Simulation summary

gas-phase insertion reaction of SiF$_2$ with ZnCl$_2$ giving Zn(SiClF$_2$)Cl; ωB97X-D3(BJ); Zn–Cl interatomic distance for the bond that reacts in the first reactant 2.08 Å; first-reactant Mayer bond order for the Zn–Cl bond that undergoes reaction 1.10; Hirshfeld charge q_Zn in reactant 1 0.56 e